First-principles data

NaLiCoBr4 (I-4) was studied in r2SCAN+U+rVV10, where its Co magnetic moment equals 2.61 μB and its Br magnetic moment equals 0.04 μB.
Within DFT (r2SCAN), NiRu2Pt8 (C2/m, #12) is found to have a Ni magnetic moment of 1.09 μB and a Ru magnetic moment of 0.71 μB.
K3Tl2CaO6 (C2/m, #12) was studied in DFT (r2SCAN), where its Tl magnetic moment equals 0.03 μB.
BaPd2O4 (I41/a) was studied in DFT (r2SCAN), where its Pd magnetic moment equals 0.44 μB and its O magnetic moment equals 0.22 μB.